ClCu₂Se (space group I4̄2d, #122)
functional: r2SCAN
cell volume per atom: 20.1 Å^3/atom